Simulation summary

a free-standing (001) film of 3 cation layers cut from tetragonal (P42/nmc) HfO2, indexed on a 3.6 × 3.6 × 5.2 Å cell, bare, held to its symmetry; r²SCAN+rVV10 (remark: the same calculation in HSE06 missed its lab check; keeps its phase only while its symmetry is held; the k-mesh can miss a band edge); bulk-referenced ionization potential (average of the two surfaces) 8.07 eV